When neutral antisite Ru on the Ni sublattice in RuPt$_2$NiAl$_4$ in I4/mmm, No. 139 (periodic cell with 32 atoms) is calculated with r2SCAN+rVV10, the DOS within ~0.4 eV of E$_F$ is 0.291 states/eV per atom.
We ran r²SCAN on Ti$_3$Te$_2$Se$_2$ in Pm, No. 6 and found that its DOS within ~0.4 eV of E$_F$ is 0.635 states/eV per atom.
When NbTi$_2$Si$_2$C$_5$ in P3m1, No. 156 is calculated with r2SCAN+SOC, the DOS within ~0.4 eV of E$_F$ is 0.308 states/eV per atom.
When a neutral vacant Ru site (site 4 of 4) in Ti$_3$Ru$_8$Al$_5$ in I4mm, No. 107 (periodic cell with 32 atoms) is calculated with HSE, the DOS within ~0.4 eV of E$_F$ is 0.397 states/eV per atom.
When Al substituting for Ga in Sc4Rh2Ga in R-3m (1 in 4) is calculated with GGA-PBEsol, the DOS within ~0.4 eV of E$_F$ is 0.664 states/eV per atom.
When a Co-for-Rh substitution in Mg$_2$RhAl$_3$ in R$\bar{3}$m, No. 166 (1 out of 4) is calculated with r²SCAN, the DOS within ~0.4 eV of E$_F$ is 0.359 states/eV per atom.
When Nb2Sn3Pb in Fdd2 is calculated with HSE, the DOS within ~0.4 eV of E$_F$ is 0.419 states/eV per atom and the E$_{mix}$ (ref. NbSn$_2$ and NbPb$_2$, both Fddd) is 8.630 meV/atom.
We ran GGA-PBEsol on a W-for-Mo substitution in ZrMo$_2$B$_4$ in C2/m, No. 12 (1 out of 10) and found that its DOS within ~0.4 eV of E$_F$ is 0.356 states/eV per atom.
We ran BEEF-vdW on V6MoRu in P4/mmm and found that its DOS within ~0.4 eV of E$_F$ is 1.071 states/eV per atom.
We ran GGA-PBEsol on Se substituting for P in Ni8In2P in P4/mmm (1 in 4) and found that its DOS within ~0.4 eV of E$_F$ is 0.821 states/eV per atom.
When LaAl in Cmcm, No. 63 is calculated with GGA-PBEsol, the DOS within ~0.4 eV of E$_F$ is 0.684 states/eV per atom, the arithmetic mean of the Voigt and Reuss shear moduli is 35.27 GPa, the E$_{Hill}$ is 87.55 GPa, the Poisson's ratio (Voigt–Reuss–Hill average) is 0.241, the aggregate compressional wave velocity V$_P$ is 4.370 km s⁻¹ and the transverse sound velocity v$_t$ of the polycrystalline aggregate is 2.552 km s⁻¹.
We ran optB88-vdW on Cu$_2$CdSnSe$_2$Te$_2$ in Fmm2, No. 42 and found that its DOS within ~0.4 eV of E$_F$ is 0.161 states/eV per atom.
We ran HISS on a Se-for-Te substitution in Zr$_5$Te$_4$ in I4/m, No. 87 (1 out of 12) and found that its DOS within ~0.4 eV of E$_F$ is 0.510 states/eV per atom.
When C15 SmRh$_2$ is calculated with GGA-PBEsol, the DOS within ~0.4 eV of E$_F$ is 3.060 states/eV per atom, the spin polarisation of the electronic states near the Fermi level is 80.87 % and the maximum site-projected spin moment is 5.347 Bohr magnetons.
We ran WC on a Br-for-B substitution in AlB2-type molybdenum diboride (1 out of 16) and found that its DOS within ~0.4 eV of E$_F$ is 0.418 states/eV per atom.
When a neutral vacant Al site in HfTaAl$_4$ in F$\bar{4}$3m, No. 216 (periodic cell with 24 atoms) is calculated with r²SCAN, the DOS within ~0.4 eV of E$_F$ is 0.301 states/eV per atom.